the reaction RuI* → Ru* + I* on Ru/Si-terminated CsCl-type RuSi(110) by optB88-vdW//rev-vdW-DF2 (remark: the same calculation in rev-vdW-DF2 missed its lab check) -> activation energy from the adsorbed reactant 0.51 eV
reaction cyclo[C(CH3)(O)CHCHCHCH]* → (MeCp)* + O* on Ru(0001) by RPBE//rev-vdW-DF2 -> activation energy from the adsorbed reactant 0.31 eV
splitting of chemisorbed SiCl$_{2}$I into adsorbed SiCl$_{2}$ and an iodine adatom on Si-terminated WSi$_{2}$(112) with the tetragonal structure by RPBE//rev-vdW-DF2 (remark: the saddle has no imaginary mode on a rigid slab; the surface itself rearranges) -> activation energy from the adsorbed reactant 0.46 eV
MoSi$_{2}$(10$\bar{1}$1) surface reaction SiClF* → SiF* + Cl* (hexagonal crystal structure, Si-terminated slab) by rev-vdW-DF2 (remark: this method missed its lab check; the surface itself rearranges) -> activation energy from the adsorbed reactant 0.44 eV
surface reaction Al(CH$_{3}$CH(CH$_{3}$)O)Cl$_{2}$(ads) → Al(CH$_{3}$CH(CH$_{3}$)O)Cl(ads) + Cl(ads) on Al-terminated γ-TiAl(110) by rev-vdW-DF2 (remark: this method missed its lab check) -> activation energy from the adsorbed reactant 0.28 eV, apparent activation energy relative to the gas-phase reactant -2.32 eV
the reaction MoHCp(CO)* → MoCp(CO)* + H* on Mo(110) by rev-vdW-DF2 (remark: this method missed its lab check) -> activation energy from the adsorbed reactant 0.40 eV
the reaction CHNH2* → CHNH* + H* on Si/Ti-terminated Ti5Si3(0001) by RPBE//rev-vdW-DF2 (remark: the program warned about an electronic state; its magnetic state may differ from rev-vdW-DF2's) -> activation energy from the adsorbed reactant 1.23 eV
reaction (MeCp)* → cyclo[C(CH2)CHCHCHCH]* + H* on Sc/Si-terminated ScSi(010) (axes c < a < b) by optB88-vdW//rev-vdW-DF2 (remark: the same calculation in rev-vdW-DF2 missed its lab check) -> activation energy from the adsorbed reactant 0.99 eV
SiH(CH$_{3}$)$_{3}$* dissociation to Si(CH$_{3}$)$_{3}$* + H* at the (111) surface of copper by RPBE//rev-vdW-DF2 (remark: the reactant is unbound in this method, so this means little) -> activation energy from the adsorbed reactant 0.52 eV
the reaction (CH3)2NNH2* → N(CH3)2* + NH2* on Rh(111) by r2SCAN+rVV10//rev-vdW-DF2 (remark: the same calculation in rev-vdW-DF2 missed its lab check; the slab's lower magnetic state isn't used) -> activation energy from the adsorbed reactant 0.48 eV, apparent activation energy relative to the gas-phase reactant -1.50 eV
reaction Me-amd* → CH3NC(CH3)NCH2* + H* on Ir(111), Me-amd: N,N'-dimethylacetamidinate by RPBE//rev-vdW-DF2 -> activation energy from the adsorbed reactant 0.92 eV
cyclo[CH(SiCl)CHCHCHCH]* decomposition to (Cp)* and SiCl* over Si-terminated TiSi(210) (indexed with b < c < a) by optB88-vdW//rev-vdW-DF2 (remark: the same calculation in rev-vdW-DF2 missed its lab check; the saddle has no imaginary mode on a rigid slab) -> activation energy from the adsorbed reactant 0.47 eV
the reaction Ni(CH2CHCH2)2* → Ni(CH2CHCH2)(CH2CHCH)* + H* on Al/Ni-terminated NiAl(110) by rev-vdW-DF2 (remark: this method missed its lab check) -> activation energy from the adsorbed reactant 0.64 eV, apparent activation energy relative to the gas-phase reactant -0.32 eV
CNH$_{2}$(ads) → CNH(ads) + H(ads) on C54-TiSi$_{2}$(131) (Si/Ti termination, a < b < c) by r2SCAN+rVV10//rev-vdW-DF2 (remark: the same calculation in rev-vdW-DF2 missed its lab check) -> activation energy from the adsorbed reactant 1.34 eV
CoCl$_{2}$(ads) → CoCl(ads) + Cl(ads) on Si-terminated CoSi$_{2}$(111) by RPBE//rev-vdW-DF2 -> activation energy from the adsorbed reactant 0.31 eV, apparent activation energy relative to the gas-phase reactant -2.06 eV
WH_ads → W_ads + H_ads on the (110) surface of tungsten by rev-vdW-DF2 (remark: this method missed its lab check) -> activation energy from the adsorbed reactant 0.14 eV